First-principles data

AlCr4S8 [No. 216] by r2SCAN -> bare Drude plasma energy 0.84 eV, lowest plasmon energy 21.00 eV, solar absorptance of an opaque sample 72 %, visible light transmittance of a 10 nm film 51 %, mean imaginary part of the interband dielectric function from 800 to 2500 nm 3.3